Simulation summary

[r2SCAN] MgHg3SeTe3 [R3m, no. 160] (remark: without LO-TO splitting): maximum zone-center phonon frequency (no LO-TO splitting) = 278 cm^-1
[LDA] NiCuTe [F-43m, no. 216] (remark: without LO-TO splitting): maximum zone-center phonon frequency (no LO-TO splitting) = 233 cm^-1